DFT results

compound, space group, theory, result
PbAu5, No. 191, PBEsol, atomic volume 20.4 Å3/atom
AgSe, No. 216, "r²SCAN, from the Fermi surface", direction-averaged plasma frequency 5.17 eV
Co6V2NbTi3CaNaSb8, No. 6, r²SCAN, magnetic moment per atom 0.01 μB per atom
Pt6PbNaO8, No. 200, PBEsol, modulus of elasticity in shear 62 GPa; modulus of elasticity in tension 168 GPa